{"compound": "Bi(0001) on ZnO(10−10)", "method": "r2SCAN+rVV10", "interface spacing [Å]": 2.48}
{"compound": "TiAl(101) on LiYF4(101)", "method": "r2SCAN+rVV10", "interface spacing [Å]": 1.79}
{"compound": "Sb(0001) on La-terminated La2SiO5(010)", "method": "r2SCAN+rVV10", "interface spacing [Å]": 2.51}
{"compound": "Cr(110) on CaZrO3(001)", "method": "r2SCAN+rVV10", "interface spacing [Å]": 1.45}
{"compound": "Pb(111) on Ti-terminated PbTiO3(100)", "method": "r2SCAN+rVV10", "interface spacing [Å]": 2.77}
{"compound": "Ag(001) on corundum-type Al2O3(11−20)", "method": "r2SCAN+rVV10", "interface spacing [Å]": 2.08}
{"compound": "Ni(001) on Sr-terminated SrHfO3(010)", "method": "r2SCAN+rVV10", "interface spacing [Å]": 2.28}
{"compound": "Pb(001) on HfO2(001) (baddeleyite structure)", "method": "r2SCAN+rVV10", "interface spacing [Å]": 2.39}
{"compound": "Re(0001) on Nb2O5(110) (B-type pentoxide structure)", "method": "r2SCAN+rVV10", "interface spacing [Å]": 1.25}
{"compound": "Sb(0001) on rutile-type TiO2(100)", "method": "r2SCAN+rVV10", "interface spacing [Å]": 2.89}
{"compound": "Cu3Au(111) on LiF(001)", "method": "r2SCAN+rVV10", "interface spacing [Å]": 2.86}
{"compound": "V(110) on SrO(001) (rock salt structure)", "method": "r2SCAN+rVV10", "interface spacing [Å]": 2.41}